rhombohedral MgCd3STe3 [R3m, no. 160], neutral tellurium vacancy (next to 1 Cd and 3 Mg), 32-site supercell, all Δμ = 0 relative to the elemental phases | vdW-DF3-opt2 | formation enthalpy: 2.96 eV
HfZrGa2 [C2], neutral O interstitial, 32-atom cell, from the pure elements | DFT-PBEsol | formation enthalpy: -4.00 eV